First-principles data

an O vacancy with added NH near the interface of SiO2 on Si0.5Ge0.5(001) strained to Si, 0.3 Å into the Si0.5Ge0.5 from interface 1 | HISS (remark: one site in one model; a metastable level in HSE06; the passivant doesn't stay bonded at the defect; its rebonding leaves an atom further out short of a bond; the same calculation in HSE06 missed its lab check) | E<sub>t</sub> − E<sub>v</sub> (-1/-2), Si<sub>0.5</sub>Ge<sub>0.5</sub>: 0.94 eV